PBEsol gives Tc₇Ce₄Ge₆ [Im-3m] a modulus of elasticity in shear of 45 GPa and a Young's modulus of 124 GPa. r2SCAN+rVV10 gives SnK₂RbBS₅ [Cm] a bulk modulus K of 17 GPa.